Computed values

## PtSeTe (C2/m)
PBEsol results
density of states within about 0.2 eV of the Fermi energy: 0.389 states/eV per atom